With r²SCAN+rVV10, we obtain for C26H38CuN4O8 in P1 a magnetic polarization J of 0.017 T.
Calculations on Sr2MnSn2O8 in C2/m with r²SCAN+U yield an a-axis hole mass mh,a of 1.8 m₀ and a mh* (∥ b) of 3.8 m₀.
With r²SCAN+rVV10, we obtain for BaCe2ZnP4 in Cmcm a nearest-neighbour bond length d(Zn–P) of 2.36 Å, a nearest-neighbour bond length d(Ce–P) of 2.78 Å and a nearest-neighbour bond length d(Ba–P) of 3.20 Å.
With DFT-r2SCAN, we obtain for CaCuIn6 in P4/mmm a calcium electric field gradient (Vzz) of 1.11 ×10²¹ V/m², an asymmetry parameter η of the Ca EFG tensor of 0.00, an unsigned quadrupole coupling constant (QCC) of Ca of 1.10 MHz, a highest-frequency Ca NQR line of 0.235 MHz and a copper electric field gradient (Vzz) of 0.03 ×10²¹ V/m².